Simulation summary

r2SCAN predicts that tetragonal AgCu2I4 (space group P-42m, #111) ((110) plane strained biaxially by -1%) has a volume per atom of 32.2 Å3/atom.
r2SCAN gives Zr2MnCd (space group P4/mmm) (at 7.5 GPa) a volume per atom of 17.9 Å3/atom.
vdW-DF-cx gives tetragonal Pb3HgTe4 (space group P4/mmm, #123) (at 4 GPa) a volume per atom of 30.4 Å3/atom.
PBEsol gives trigonal Co5Ru4Ni (space group P3m1, #156) a volume per atom of 11.7 Å3/atom.